Relaxed structures from a DFT study of the reaction O-H* + TiCl4 → O-TiCl3* + HCl (first ligand exchange) on TiN(111), with a full layer of O in the places of the next N, and H on one O in three

They can include metastable forms and reference structures, such as a clean host or a free molecule. Learned potentials proposed many of the starting structures, and made any amorphous part.

A slab (Cl3H3N36O24Ti49), relaxed in r2SCAN+rVV10 with the first 48 atoms held:
115
Lattice="10.3475 0 0 -5.1737 8.9612 0 0 0 27.5" pbc="T T F"
O 1.725 0 6
O 6.898 0 6
O -0.862 1.494 6
O 4.311 1.494 6
O 1.725 2.987 6
O 6.898 2.987 6
O -0.862 4.481 6
O 4.311 4.481 6
O -3.449 5.974 6
O 1.725 5.974 6
O -0.862 7.468 6
O 4.312 7.468 6
Ti 3.449 0 6.95
Ti 8.623 0 6.95
Ti 0.862 1.494 6.95
Ti 6.036 1.494 6.95
Ti -1.725 2.987 6.95
Ti 3.449 2.987 6.95
Ti 0.862 4.481 6.95
Ti 6.036 4.481 6.95
Ti -1.725 5.974 6.95
Ti 3.449 5.974 6.95
Ti -4.311 7.468 6.95
Ti 0.862 7.468 6.95
N 0 0 8.169
N 5.174 0 8.169
N 2.587 1.494 8.169
N 7.761 1.494 8.169
N 0 2.987 8.169
N 5.174 2.987 8.169
N -2.587 4.481 8.169
N 2.587 4.481 8.169
N 0 5.974 8.169
N 5.174 5.974 8.169
N -2.587 7.468 8.169
N 2.587 7.468 8.169
Ti 1.725 0 9.389
Ti 6.898 0 9.389
Ti -0.862 1.494 9.389
Ti 4.311 1.494 9.389
Ti 1.725 2.987 9.389
Ti 6.898 2.987 9.389
Ti -0.862 4.481 9.389
Ti 4.311 4.481 9.389
Ti -3.449 5.974 9.389
Ti 1.725 5.974 9.389
Ti -0.862 7.468 9.389
Ti 4.312 7.468 9.389
N 0.859 1.496 10.613
N 6.034 1.496 10.611
N -1.721 2.985 10.613
N 3.453 2.988 10.613
N 0.86 4.477 10.611
N 6.032 4.477 10.613
N -1.726 5.978 10.613
N 3.447 5.977 10.612
N -4.308 7.467 10.612
N 0.866 7.467 10.612
N -1.726 8.956 10.613
N 3.447 8.957 10.612
Ti 2.585 1.493 11.83
Ti 7.758 1.491 11.836
Ti 0.003 2.993 11.843
Ti 5.177 2.981 11.842
Ti 2.585 4.481 11.837
Ti 7.76 4.479 11.83
Ti 0.001 5.973 11.835
Ti 5.171 5.975 11.836
Ti -2.593 7.468 11.842
Ti 2.587 7.467 11.844
Ti 0.002 8.959 11.835
Ti 5.172 8.958 11.836
N -0.86 1.498 13.065
N 4.316 1.504 13.068
N 1.71 2.985 13.067
N 6.883 2.987 13.067
N -0.856 4.467 13.067
N 4.315 4.472 13.065
N -3.442 5.984 13.068
N 1.729 5.982 13.062
N -0.871 7.467 13.065
N 4.299 7.467 13.061
N -3.442 8.948 13.068
N 1.73 8.95 13.061
Ti 3.476 5.924 14.25
Ti 0.805 7.465 14.249
Ti 8.65 0.046 14.25
Ti 3.491 0.066 14.254
Ti 0.899 1.422 14.252
Ti 6.076 1.422 14.252
Ti 3.368 2.989 14.252
Ti 8.542 2.982 14.252
Ti 0.902 4.547 14.253
Ti 6.072 4.549 14.253
Ti -1.683 5.904 14.252
Ti 5.954 7.466 14.252
O 10.345 0.002 15.255
O 2.586 1.491 15.258
O 7.764 1.493 15.254
O 2.59 4.477 15.255
O 7.759 4.479 15.258
O -0.005 5.975 15.254
O 5.172 5.967 15.254
O -0.004 8.956 15.254
O 0 2.988 15.383
O 5.174 2.982 15.383
O -2.591 7.466 15.383
O 2.586 7.466 15.484
H 0.008 3.002 16.348
H 5.182 2.966 16.348
H -2.61 7.464 16.347
Ti 2.585 7.466 17.323
Cl 6.751 0.277 18.123
Cl 1.553 5.708 18.123
Cl 4.623 7.452 18.123

A slab (Cl3H3N36O24Ti49), relaxed in r2SCAN+rVV10 with the first 48 atoms held:
115
Lattice="10.3475 0 0 -5.1737 8.9612 0 0 0 27.5" pbc="T T F"
O 1.725 0 6
O 6.898 0 6
O -0.862 1.494 6
O 4.312 1.494 6
O 1.725 2.987 6
O 6.898 2.987 6
O -0.862 4.481 6
O 4.312 4.481 6
O -3.449 5.974 6
O 1.725 5.974 6
O -0.862 7.468 6
O 4.312 7.468 6
Ti 3.449 0 6.95
Ti 8.623 0 6.95
Ti 0.862 1.494 6.95
Ti 6.036 1.494 6.95
Ti -1.725 2.987 6.95
Ti 3.449 2.987 6.95
Ti 0.862 4.481 6.95
Ti 6.036 4.481 6.95
Ti -1.725 5.974 6.95
Ti 3.449 5.974 6.95
Ti -4.312 7.468 6.95
Ti 0.862 7.468 6.95
N 0 0 8.17
N 5.174 0 8.17
N 2.587 1.494 8.17
N 7.761 1.494 8.17
N 0 2.987 8.17
N 5.174 2.987 8.17
N -2.587 4.481 8.17
N 2.587 4.481 8.17
N 0 5.974 8.17
N 5.174 5.974 8.17
N -2.587 7.468 8.17
N 2.587 7.468 8.17
Ti 1.725 0 9.389
Ti 6.898 0 9.389
Ti -0.862 1.494 9.389
Ti 4.312 1.494 9.389
Ti 1.725 2.987 9.389
Ti 6.898 2.987 9.389
Ti -0.862 4.481 9.389
Ti 4.312 4.481 9.389
Ti -3.449 5.974 9.389
Ti 1.725 5.974 9.389
Ti -0.862 7.468 9.389
Ti 4.312 7.468 9.389
N 0.861 1.495 10.615
N 6.034 1.5 10.613
N -1.721 2.984 10.616
N 3.453 2.989 10.615
N 0.861 4.473 10.612
N 6.035 4.478 10.615
N -1.728 5.975 10.607
N 3.45 5.978 10.616
N -4.311 7.468 10.613
N 0.863 7.467 10.607
N -1.728 8.959 10.608
N 3.449 8.956 10.615
Ti -0.001 0.001 11.844
Ti 5.18 0.009 11.81
Ti 2.597 1.486 11.835
Ti 7.757 1.488 11.844
Ti 5.175 2.991 11.85
Ti -2.577 4.486 11.837
Ti 2.585 4.485 11.843
Ti 0.005 5.962 11.811
Ti 5.173 5.972 11.845
Ti -2.59 7.467 11.839
Ti 2.563 7.468 11.844
Ti 0.002 2.984 11.851
N -0.87 7.467 13.029
N -0.86 1.504 13.075
N 4.315 1.501 13.067
N 1.702 3.001 13.076
N 6.875 2.971 13.076
N -0.857 4.47 13.067
N 4.315 4.467 13.076
N 1.741 5.974 13.051
N 6.891 5.983 13.06
N 4.323 7.466 13.082
N -3.457 8.95 13.058
N 1.741 8.958 13.052
Ti 3.425 0.052 14.235
Ti -1.747 5.919 14.235
Ti 0.831 7.466 14.161
Ti 8.679 0.045 14.273
Ti 0.893 1.434 14.257
Ti 6.041 1.385 14.266
Ti 3.356 3.011 14.26
Ti 8.531 2.96 14.259
Ti 6.067 4.536 14.259
Ti 0.866 4.587 14.267
Ti 3.504 5.925 14.274
Ti -4.274 7.465 14.329
O 2.586 1.505 15.233
O 7.76 4.464 15.233
O 7.746 1.472 15.256
O 2.571 4.498 15.255
O 5.185 5.971 15.261
O -0.055 6.08 15.346
O 2.587 7.466 15.338
O -0.054 8.853 15.344
O -5.163 8.959 15.26
O -0.01 3.001 15.387
O 5.163 2.968 15.387
O -2.437 7.466 15.368
H 2.352 7.466 16.305
H -0.017 3.013 16.353
H 5.157 2.951 16.353
Ti -0.894 7.467 16.778
Cl 3.417 0.187 17.945
Cl -1.763 5.788 17.943
Cl 1.139 7.464 17.889

A slab (Cl3H3N36O24Ti49), relaxed in r2SCAN+rVV10 with the first 48 atoms held:
115
Lattice="10.3475 0 0 -5.1737 8.9612 0 0 0 27.5" pbc="T T F"
O 1.725 0 6
O 6.898 0 6
O -0.862 1.494 6
O 4.312 1.494 6
O 1.725 2.987 6
O 6.898 2.987 6
O -0.862 4.481 6
O 4.312 4.481 6
O -3.449 5.974 6
O 1.725 5.974 6
O -0.862 7.468 6
O 4.312 7.468 6
Ti 3.449 0 6.95
Ti 8.623 0 6.95
Ti 0.862 1.494 6.95
Ti 6.036 1.494 6.95
Ti -1.725 2.987 6.95
Ti 3.449 2.987 6.95
Ti 0.862 4.481 6.95
Ti 6.036 4.481 6.95
Ti -1.725 5.974 6.95
Ti 3.449 5.974 6.95
Ti -4.312 7.468 6.95
Ti 0.862 7.468 6.95
N 0 0 8.17
N 5.174 0 8.17
N 2.587 1.494 8.17
N 7.761 1.494 8.17
N 0 2.987 8.17
N 5.174 2.987 8.17
N -2.587 4.481 8.17
N 2.587 4.481 8.17
N 0 5.974 8.17
N 5.174 5.974 8.17
N -2.587 7.468 8.17
N 2.587 7.468 8.17
Ti 1.725 0 9.389
Ti 6.898 0 9.389
Ti -0.862 1.494 9.389
Ti 4.312 1.494 9.389
Ti 1.725 2.987 9.389
Ti 6.898 2.987 9.389
Ti -0.862 4.481 9.389
Ti 4.312 4.481 9.389
Ti -3.449 5.974 9.389
Ti 1.725 5.974 9.389
Ti -0.862 7.468 9.389
Ti 4.312 7.468 9.389
N 8.621 0 10.613
N 0.862 1.499 10.611
N 6.039 1.491 10.613
N -1.72 2.987 10.613
N 3.458 2.984 10.613
N 0.861 4.479 10.614
N 6.033 4.477 10.614
N -1.733 5.976 10.615
N 3.448 5.978 10.611
N 0.863 7.465 10.61
N 6.032 7.471 10.613
N -1.726 8.956 10.614
Ti -0.004 0.013 11.843
Ti 2.583 1.492 11.835
Ti 7.761 1.504 11.822
Ti 5.191 2.969 11.844
Ti 2.593 4.469 11.817
Ti -0.015 5.979 11.817
Ti 5.176 5.97 11.831
Ti -2.602 7.466 11.838
Ti 2.581 7.471 11.85
Ti 0 8.96 11.835
Ti 0.001 2.989 11.854
Ti 7.755 4.471 11.851
N 4.315 1.506 13.058
N 9.48 1.493 13.072
N 1.708 2.984 13.063
N 6.885 2.988 13.065
N -0.858 4.471 13.059
N 4.308 4.485 13.069
N -3.44 5.988 13.07
N 1.728 5.981 13.058
N -0.858 7.466 13.074
N 4.304 7.455 13.054
N -3.437 8.948 13.069
N 1.724 8.954 13.056
Ti 6.038 1.445 14.21
Ti 3.369 2.998 14.243
Ti 8.578 3.001 14.218
Ti 0.904 4.543 14.236
Ti 3.48 8.929 14.246
Ti 3.496 0.064 14.251
Ti 0.906 1.424 14.255
Ti 6.074 4.547 14.251
Ti -1.691 5.898 14.254
Ti 3.455 5.98 14.337
Ti 0.846 7.467 14.332
Ti 5.963 7.476 14.253
O 2.592 4.486 15.25
O 2.571 7.461 15.231
O -0.003 0.012 15.266
O 2.594 1.495 15.254
O 7.755 4.471 15.265
O -0.002 5.977 15.253
O 5.167 5.968 15.258
O 0.008 8.953 15.268
O 0.014 2.997 15.35
O 5.16 2.991 15.353
O -2.586 7.468 15.385
O 7.76 1.474 15.489
H 5.16 2.919 16.324
H -0.047 3.021 16.323
H -2.586 7.476 16.349
Ti 7.771 1.356 17.332
Cl 3.114 8.359 18.133
Cl 5.796 1.934 18.178
Cl -1.112 2.795 18.191
